Computed values

a shorted capacitor of wurtzite AlN (0001) between MoSi2(110) electrodes, 8 cation planes thick, tetragonal MoSi2 strained to fit the film, abrupt single-domain model, at the interface that the polarization points away from by r2SCAN+rVV10 (remark: not checked against measurements; an electrode reconstructed) => interfacial Al–Si contact density (Al in the film, Si in the electrode) 1.3 per nm², shortest Al(film)–Si(electrode) distance 2.78 Å, average contact length d_avg from aluminum in the film to silicon in the electrode 2.78 Å, interfacial Al–Mo contact density (Al in the film, Mo in the electrode) 6.7 per nm², shortest Al(film)–Mo(electrode) distance 3.07 Å, average contact length d_avg from aluminum in the film to molybdenum in the electrode 3.21 Å
short-circuited WSi2(110)/wurtzite AlN(0001)/WSi2(110) capacitor, 8 cation planes thick, tetragonal WSi2 strained to fit the film, abrupt single-domain model, at the interface that the polarization points away from by r2SCAN+rVV10 (remark: not checked against measurements; an electrode reconstructed) => interfacial Al–Si contact density (Al in the film, Si in the electrode) 1.3 per nm², shortest Al(film)–Si(electrode) distance 2.71 Å, average contact length d_avg from aluminum in the film to silicon in the electrode 2.71 Å, interfacial Al–W contact density (Al in the film, W in the electrode) 6.7 per nm², shortest Al(film)–W(electrode) distance 3.06 Å, average contact length d_avg from aluminum in the film to tungsten in the electrode 3.19 Å